Simulation summary

With HSEsol, we obtain for a neutral Cu interstitial defect (Cu_i) in MnSb4Se7 in C2/m, no. 12 (36-atom cell) (remark: not the ground state) a calculated widest gap near the Fermi level of 0.537 eV, a net spin moment of the cell of 14 μB and a largest spin moment on one atom of 4.523 μB. Calculations on Ga-site Al (Al_Ga) in Ga2Pt3Mg2 in R-3m, no. 166 (1 in 14) with r²SCAN yield a substitution energy of -0.72 eV. Calculations on P-site Cl (Cl_P) in hexagonal gallium phosphide (1 in 18) with PBEsol yield a substitution energy of 1.80 eV. Calculations on Cu8Ge in I4/mmm, no. 139 with HSE12s yield a calculated band gap of 0.00 eV. With r²SCAN, we obtain for Ni4PdV in F-43m, no. 216 a density of states within about 0.4 eV of the Fermi level of 0.940 states/eV per atom. With HSE06, we obtain for a (110)-oriented NiLaCa2 surface in P4mm, no. 99 (5.0 Å film) a work function of 2.73 eV. Calculations on InTeS2 in R-3m, no. 166 with r2SCAN+D3(BJ) yield a density of states within about 0.2 eV of the Fermi level of 0.329 states/eV per atom and a mean Fermi velocity of 5.575 10⁵ m/s. Calculations on Mn2AgAuCu2Al2 in P-4m2 with SOGGA yield a net magnetic moment of 0.91 μB per atom.